Simulation summary

- bismuth thiophosphate [Ibca, #73], substitutional Fe impurity at the Bi site (Fe_Bi), 8e (0, 0.25, 0.11): r²SCAN+rVV10 with HSE06 band edges (remark: further charges may be stable) emission width at 300 K (hole capture at charge -1) 0.37 eV